DFT results

We ran HSE06 hybrid DFT on chlorine replacing fluorine (site 2 of 4) in BaBr₂F₈ (I4̄) (1 out of 32) and found that its ΔE_sub is 1.86 eV. When indium replacing mercury (next to 1 S and 3 Se) in Hg₃SSe₂ (Cm) (1 out of 18) is calculated with PET-MAD-S 1.6 (machine-learned potential), the ΔE_sub is -1.29 eV. When niobium replacing tantalum in TaIrSi (Pnma) (1 out of 8) is calculated with r²SCAN+SOC (remark: doubtful: it includes the strain energy of another functional's geometry), the ΔE_sub is -0.18 eV. When bismuth replacing arsenic in luzonite Cu₃AsS₄ (1 out of 4) is calculated with HSE06 hybrid DFT (remark: doubtful: it includes the strain energy of another functional's geometry), the ΔE_sub is 1.00 eV. We ran AM05 on a zirconium substitutional in Ag (1 out of 27) (remark: doubtful: it includes the strain energy of another functional's geometry) and found that its ΔE_sub is 0.37 eV. We ran SevenNet-l3i5+D3(BJ) (machine-learned potential) on Zn substituting for Cd (site 3 of 3) in CdI2 (P-3m1) (1 in 12) and found that its ΔE_sub is 0.33 eV. When Ge substituting for Al in ScNiAl (P31m) (1 in 9) is calculated with optB88-vdW (remark: doubtful: it includes the strain energy of another functional's geometry), the ΔE_sub is -0.14 eV. We ran GGA-PBEsol on Sr substituting for Ca (13-fold site) in Ca4In2O (I41/amd) (1 in 16) and found that its ΔE_sub is 0.35 eV.